First-principles data

GGA-PBEsol run on Cd4Ge4As3P5 (space group Cm) finished: mean distance from P to its 4 nearest neighbours = 2.453 Å, mean distance from As to its 4 nearest neighbours = 2.558 Å